Calculated properties

* TiMo in Cmmm, at 16 GPa: DFT (LDA) density of states at the Fermi level 0.932 states/eV per atom, mean Fermi velocity 5.598 10⁵ m/s
* NiCuSrAs$_{2}$ in I-4m2, #119, -1.5% strain applied along the [100] axis: DFT-PBEsol density of states at the Fermi level 0.397 states/eV per atom, energy relative to the unstrained cell 1.546 meV/atom, uniaxial stress, positive in tension -1.588 GPa
* Au$_{3}$PtZrLu in Cm, #8, under 4 GPa pressure: DFT-PBE density of states at the Fermi level 0.359 states/eV per atom
* Bi2Te3-type indium(III) telluride in R-3m, #166, constrained to the Sb$_{2}$Te$_{3}$ lattice: PBE+D3(BJ) density of states at the Fermi level 0.289 states/eV per atom, shear modulus (Hill average) 12.36 GPa, Young's modulus (Hill average) 31.68 GPa, elastic constant C11 66.15 GPa, elastic constant C12 22.83 GPa, elastic constant C13 14.06 GPa
* Si$_{2}$GeC in P6$_{3}$mc, #186: GFN1-xTB (tight binding) density of states at the Fermi level 0.054 states/eV per atom
* ordered Ta$_{0.5}$Nb$_{0.5}$N in P-6m2, #187, under 3 GPa pressure: r2SCAN+rVV10 density of states at the Fermi level 0.170 states/eV per atom, mean Fermi velocity 4.331 10⁵ m/s
* HfCl3 in P-31m: vdW-DF-C09 density of states at the Fermi level 0.710 states/eV per atom
* tetragonal Ni$_{2}$BaAs$_{2}$ in I4/mmm, #139, -2% strain applied along the [001] axis: DFT-PBE density of states at the Fermi level 0.746 states/eV per atom, energy relative to the unstrained cell 0.937 meV/atom, uniaxial stress, positive in tension -0.774 GPa
* cubic perovskite NbSrO$_{3}$, (001) plane strained biaxially by -2.4%: SCAN (remark: doubtful: the k-mesh, or the interpolation on it, may be too coarse) density of states at the Fermi level 0.237 states/eV per atom
* NiMnPtPdCo$_{2}$Fe$_{2}$ in R3m, #160: DFT-PBE density of states at the Fermi level 1.185 states/eV per atom, spin polarisation near the Fermi level -67.79 %, largest spin moment on one atom 3.359 μB
* NiS (nickel(II) sulfide) in Fm-3m, #225, (001) plane strained biaxially by +1%: DFT-r2SCAN density of states at the Fermi level 0.634 states/eV per atom, mean Fermi velocity 7.056 10⁵ m/s, energy relative to the unstrained cell 2.264 meV/atom, mean in-plane stress, positive in tension 3.002 GPa
* AlWTi in P-6m2, #187, under 5 GPa pressure: DFT-PBEsol density of states at the Fermi level 0.442 states/eV per atom, mean Fermi velocity 5.152 10⁵ m/s
* AgHgPd$_{2}$ in C2/m, #12: DFT-PBEsol density of states at the Fermi level 0.510 states/eV per atom, mean Fermi velocity 5.635 10⁵ m/s
* 2H-VTe2 in P63/mmc: DFT-PBE density of states at the Fermi level 0.325 states/eV per atom, spin polarisation near the Fermi level -45.56 %, largest spin moment on one atom 0.850 μB
* ordered Ba$_{0.5}$Sr$_{0.5}$TaO$_{3}$ in Amm2, #38, under 4 GPa pressure: DFT-PBE (remark: doubtful) density of states at the Fermi level 0.246 states/eV per atom
* NiRuGe$_{2}$ in P2$_{1}$, #4: AM05 density of states at the Fermi level 0.148 states/eV per atom
* BiHgCs$_{2}$F$_{6}$ in Fm-3m, #225, under 3 GPa pressure: DFT-PBE density of states at the Fermi level 0.334 states/eV per atom
* BiPb$_{2}$AsO$_{6}$ in P4/mmm, #123: DFT-r2SCAN density of states at the Fermi level 0.164 states/eV per atom
* SnFe$_{4}$Ti$_{2}$C in P4/mmm, #123, (100) plane strained biaxially by -2.4%: DFT-PBE density of states at the Fermi level 0.122 states/eV per atom
* GaAlNP in Pmm2, +0.5% uniaxial strain along [100]: DFT (LDA) density of states at the Fermi level 0.027 states/eV per atom
* Ga$_{2}$Sn$_{2}$Te$_{5}$ in P-3m1, #164: r2SCAN+SOC (remark: doubtful) density of states at the Fermi level 0.487 states/eV per atom
* SnNbS$_{2}$Se$_{2}$ in P-6m2, #187, under 6 GPa pressure: DFT-PBE (remark: doubtful) density of states at the Fermi level 0.440 states/eV per atom
* Cr$_{3}$TiO$_{6}$ in R3, #146: vdW-DF-cx density of states at the Fermi level 0.384 states/eV per atom, spin polarisation near the Fermi level -100 %, largest spin moment on one atom 2.549 μB
* AlPtEuGe$_{2}$ in Imm2, #44: DFT-PBEsol density of states at the Fermi level 0.497 states/eV per atom, spin polarisation near the Fermi level 42.31 %, largest spin moment on one atom 6.666 μB
* TaSiC$_{2}$ in P6$_{3}$mc, #186: DFT-PBE density of states at the Fermi level 0.351 states/eV per atom
* ordered Ga$_{0.5}$In$_{0.5}$N in P4/mmm, #123, constrained to the ScInN$_{2}$ lattice: DFT-r2SCAN density of states at the Fermi level 0.128 states/eV per atom
* ReSnO$_{5}$ in I4mm, #107, under 1.5 GPa pressure: DFT-r2SCAN density of states at the Fermi level 0.348 states/eV per atom
* BiGaAu$_{2}$Gd$_{2}$ in P-6m2, #187: DFT-PBE density of states at the Fermi level 0.600 states/eV per atom, spin polarisation near the Fermi level -18.26 %, largest spin moment on one atom 7.001 μB
* Ni$_{6}$CoMn in P4/mmm, #123, (001) plane strained biaxially by -1.6%: AM05 density of states at the Fermi level 1.192 states/eV per atom, spin polarisation near the Fermi level -63.08 %, largest spin moment on one atom 3.016 μB
* RuSi$_{2}$ in Fm-3m, #225, constrained to the CoSi$_{2}$ lattice: revPBE density of states at the Fermi level 0.705 states/eV per atom, elastic constant C11 283.6 GPa, elastic constant C12 328.8 GPa, elastic constant C44 -57.47 GPa
* Mn6AuGaC2 in P4/mmm, +1% biaxial strain in the (100) plane, other dimensions held: DFT-PBE density of states at the Fermi level 0.613 states/eV per atom, spin polarisation near the Fermi level -55.55 %, largest spin moment on one atom 2.730 μB, energy relative to the unstrained cell 2.977 meV/atom, mean in-plane stress, positive in tension 3.908 GPa
* TaSnS$_{2}$Se$_{2}$ in P3m1, #156: DFT (LDA) density of states at the Fermi level 0.486 states/eV per atom